HSE06-D3(BJ)//r2SCAN+rVV10 predicts that the ligand transfer F* + Hacac → acac* + HF, which hands acac to the added Zr atom (originally bonded to 6 F) on β-ZrF4(100) bearing one additional ZrF4 unit (lateral cell area of 1.54 nm²) (remark: not checked against measurements) has an adsorption energy before reaction (negative if bound) of -1.49 eV and a reaction energy (from the separated reactants to the separated products, in the surface's lowest form found) of -0.90 eV.

PBE0-D3(BJ)//ωB97X-D3(BJ) gives the gas-phase dissociation Co(CO)2(NO)(OH2) → Co(CO)2(OH2) + NO (remark: not checked against measurements) a bond dissociation energy at 0 K of 1.91 eV.

rev-vdW-DF2 predicts that epitaxial Os strained to the in-plane lattice of Zn(0001) (remark: the same calculation in r2SCAN+rVV10 missed its lab check on wetting) has an energy per atom to add monolayer 1 from the unstrained bulk metal (negative if it wets) of 1.40 eV, an energy per atom to add monolayer 2 from the unstrained bulk metal of 0.17 eV, an energy per atom to add monolayer 3 from the unstrained bulk metal of 0.04 eV, a change in surface energy from the first monolayer, against the bulk metal of 3.76 J/m², a binding energy per atom of the first monolayer against free atoms (positive if bound) of 7.31 eV and an energy per atom to bury the first monolayer under the substrate's top layer of -0.64 eV.

LAK on r2SCAN geometries predicts that an H atom (of a hydroxyl; nearest O at 0.992 and 1.64 Å; its O has Zn at 1.96 Å (which has 4 O), In at 2.20 Å (4 O), In at 2.23 Å (6 O)) at interstitial H (charge -1; as a hydroxyl; nearest metals Zn at 2.5 Å, Ga at 2.6 Å, In at 2.8 Å, In at 2.9 Å and In at 3.0 Å) in amorphous InGaZnO_x (In/Ga/Zn molar ratio 2/3/1) (remark: such values missed their lab check, which had only other elements; a learned potential made the glass; metals trap two of the electrons, and in HSE06 such forms are almost never as stable as charge +1; includes a lasting rearrangement of the glass) has a quadrupole coupling C_Q of ²H of 0.207 MHz and a field-gradient asymmetry η of 0.01.

rev-vdW-DF2 predicts that TaF5 adsorbed on Ru(0001), with a quarter layer of O in hcp hollows (2×2) (coverage 0.99 per nm², intact) has a shortest bond from adsorbate Ta to surface O of 2.12 Å.

one-shot HSE06 on r2SCAN+rVV10 orbitals and geometries predicts that a free-standing (001) film of 6 cation layers cut from θ (C2/m) Al2O3 (indexed on a 11.8 × 2.9 × 5.6 Å cell, 2×1 cell, with 1 NH3 taken up on each face per 34 Å² cell) (remark: not checked against measurements; sensitive to the arrangement of H; the k-mesh can miss a band edge) has an electron affinity (from the bulk band edge, mean of both faces) of 1.30 eV.

r2SCAN gives Pca2₁ HfO2 with 3.12% Ba on cation sites, compensated by vacancies on 1.56% of O sites ((001) film, -1% biaxial strain, Hf31BaO63 SQS cell, homogeneous polarization switching via the tetragonal phase) (remark: the same calculation in r2SCAN+rVV10 missed its lab check; real films switch at far lower fields) an intrinsic coercive field from the path's steepest slope (forward) of 17.1 MV/cm and an intrinsic coercive field from the path's steepest slope (backward) of 9.4 MV/cm.

PW6B95-D3(BJ)//ωB97X-D3(BJ) predicts that the gas-phase protolysis Ni(CH2CHCH2)2 + HCOOH → Ni(CH2CHCH2)(HCOO) + CH3CHCH2 (remark: the same calculation in ωB97M-V missed its lab check on transition metals' reaction enthalpies) has a reaction enthalpy at 298 K of -42.2 kJ/mol.